Simulation summary

- hydroxylated monoclinic HfO2(-111) surface (2.3 terminal OH/nm², 2.3 bridging OH/nm²), surface Hf atom (bonded to 6 O, and to Br of the adsorbate; 1.9 Å below the adsorbate-free surface's top heavy atom) beside the adsorbed product of the step O-HfBr3* + H2O → O-HfBr2(OH)* + HBr (earlier: HfBr4 binds at O-H and loses Br as HBr), adsorption density 0.76 nm⁻²: r²SCAN+rVV10 (remark: the product may have lower forms) shortest Hf–O bond 2.01 Å, d_max(Hf–O) 2.32 Å, Hf(surface)-Br(adsorbate) bond distance 2.95 Å
- Mo3Si (Pm-3n), V_Si–H complex: r2SCAN meta-GGA (remark: not checked against measurements) log₁₀(N_vac/N_host) for a trapped H fraction of 0.5 at T = 100 °C -20.8, log₁₀(N_vac/N_host) for a trapped H fraction of 0.5 at T = 400 °C -11.8, log₁₀(N_vac/N_host) for a trapped H fraction of 0.5 at T = 800 °C -7.7
- MgO (Fm-3m), P on O's site, net spin 0 μB at charge +3 and 1 μB at charge +2: HISS (remark: it has rearranged away from the named sites; a lower electronic state was found; one charge is never the lowest (negative U); the carrier changes its orbital on the way; one vibration describes it poorly; from an extrapolated curve; such barriers missed their lab check, and real ones can be far lower) classical electron trapping barrier from configuration-coordinate potential energy curves, defect charge +3 before capture 0.47 eV
- the gas-phase dissociation AlEtCl⁺ → AlEt⁺ + Cl: ωB97M-V//ωB97X-D3(BJ) (remark: not checked against measurements) D(0 K) 4.27 eV